DFT results

Task: estimate the SevenNet-0+D3(BJ) (machine-learned potential) result for Rb2SrCaAsP (space group Pm) (under uniaxial strain of +3% in the [100] direction).
Answer: volume 34.8 Å³ per atom

Q: What does LDA give for Hf6Al2O (space group P-3m1)?
A: The density of states within about 0.2 eV of the Fermi level is 0.959 states/eV per atom.

Q: What does MGGAC give for Kr (space group Im-3m) (at p = 2 GPa)?
A: The calculated smallest direct gap is 9.392 eV.
When Kr (solid, Fm-3m) at ambient pressure is measured, the band gap is 11.7 eV (from Wannier series limit, n=2 and 3 lines, optical exciton series).

Task: estimate the r²SCAN result for Zr2Ir (space group I4/mcm).
Answer: density of states within about 0.2 eV of the Fermi level 0.978 states/eV per atom